First-principles data

- YNi$_4$Sb$_2$(100) [P4$_2$/mnm, tetragonal], 11.1 Å thick film: r²SCAN+rVV10 (remark: doubtful: the cells may differ in a second way, such as a distortion that only some of them made, so their differences needn't come from the stated change) workfunction 4.13 eV
- PtAu$_4$Cu$_5$ [P4/mmm, tetragonal]: r2SCAN average volume per atom 14.3 A^3/atom